First-principles data

Ti4C3N (R-3m) by DFT (r2SCAN) → shear elastic modulus 211 GPa, E 502 GPa, Poisson's ratio σ 0.19, crystallographic density Dx 5.03 g/cm³, bulk modulus B 271 GPa, universal anisotropy index (5G_V/GR + KV/KR − 6) 0.00
FeRhPd2 (P4mm) by DFT (r2SCAN) → shear elastic modulus 59.5 GPa, E 161 GPa, Poisson's ratio σ 0.36, crystallographic density Dx 10.8 g/cm³, bulk modulus B 185 GPa, universal anisotropy index (5G_V/GR + KV/KR − 6) 2.1
CaPd3Si2 (Imma) by DFT (r2SCAN) → shear elastic modulus 56.3 GPa, E 148 GPa, Poisson's ratio σ 0.31, crystallographic density Dx 6.87 g/cm³, bulk modulus B 128 GPa, universal anisotropy index (5G_V/GR + KV/KR − 6) 0.13
TlFeI3 (Pnma) by r2SCAN+U+rVV10 → shear elastic modulus 12.2 GPa, E 31.2 GPa, Poisson's ratio σ 0.28, crystallographic density Dx 6.31 g/cm³, bulk modulus B 23.6 GPa, universal anisotropy index (5G_V/GR + KV/KR − 6) 0.58
Th7Fe3 (P63mc) by DFT (r2SCAN) → shear elastic modulus 18.6 GPa, E 50.4 GPa, Poisson's ratio σ 0.36, crystallographic density Dx 11.8 g/cm³, bulk modulus B 59.9 GPa, universal anisotropy index (5G_V/GR + KV/KR − 6) 0.26
ThFe2Si2 (I4/mmm) by DFT (r2SCAN) → shear elastic modulus 77.2 GPa, E 192 GPa, Poisson's ratio σ 0.25, crystallographic density Dx 8.08 g/cm³, bulk modulus B 125 GPa, universal anisotropy index (5G_V/GR + KV/KR − 6) 0.36
GeB2O5 (P1) by r2SCAN+rVV10 → shear elastic modulus 19.1 GPa, E 46.8 GPa, Poisson's ratio σ 0.22, crystallographic density Dx 2.87 g/cm³, bulk modulus B 15.9 GPa, universal anisotropy index (5G_V/GR + KV/KR − 6) 12
Sc3MnRh4 (R-3m) by DFT (r2SCAN) → shear elastic modulus 69.6 GPa, E 182 GPa, Poisson's ratio σ 0.30, crystallographic density Dx 7.86 g/cm³, bulk modulus B 155 GPa, universal anisotropy index (5G_V/GR + KV/KR − 6) 0.00